First-principles data

r²SCAN+rVV10 run on 2×2 Al-adatom reconstruction of clean AlN(0001), reaction AsH3(g) → AsH2* + H* (dissociative adsorption; AsH2 goes to the Al rest atom and H to the Al adatom) at an adatom and the nearest rest atom (bare Al and bare Al), 1.00 nm² cell finished: transition-state shift in the cell's outward dipole with respect to the surface before the reaction step = 0.11 e Å, transition-state Hirshfeld charge of the reacting arsenic atom = 0.08 e, transition-state Hirshfeld charge of the reacting hydrogen atom = -0.05 e
r²SCAN+rVV10 run on (101)-oriented alpha-cristobalite SiO2 with a silanol number of 4.9 OH/nm2 (all single silanols), reaction O-AlBr2* + NH3 → O-AlBr(NH2)* + HBr (co-reactant's ligand exchange; following O-H* + AlBr3 → O-AlBr2* + HBr; the grafted Al is bonded to one O and one OH of the surface), 1.63 nm² cell (remark: the saddle covers only part of the step; the saddle may be that of another motion) finished: transition-state shift in the cell's outward dipole with respect to the surface before the reaction step = 0.09 e Å
r²SCAN+rVV10 run on H/Ge(111) at a coverage of one H on every top-layer Ge atom, etch step (*Ge)SiH(OH)2 + HF(g) + H2O(g) → *GeH + H2O(g) + SiHF(OH)2(g) (HF breaking the last Si-Ge back bond, with H2O as the proton's relay), 1.25 nm² cell finished: outward surface dipole change per cell from before to after the step, with any gas-phase product removed = 0.23 e Å
r²SCAN+rVV10 run on clean silicon (001) surface with the 2×1 reconstruction, reaction Al(CH3)3(g) → Al(CH3)2* + CH3* (dissociative adsorption; the two halves go to neighbouring atoms of two dimers in one row) at whichever two nearby dimer atoms give the lowest path (bare Si and bare Si), 2.36 nm² cell (remark: a state with two lone dangling bonds may have a lower, spin-polarized form) finished: product-state change in the outward cell dipole, referenced to the surface before the step = 0.45 e Å
r²SCAN+rVV10 run on clean GaP(001) (2×4) surface reconstructed with mixed dimers, reaction Si2H6(g) → SiH3* + SiH3* (dissociative adsorption; SiH3 goes to the Ga atom and SiH3 to the P atom) at the two atoms of one dimer (bare Ga and bare P), 2.36 nm² cell (remark: the path's product lies well above the lowest) finished: product-state change in the outward cell dipole, referenced to the surface before the step = -0.25 e Å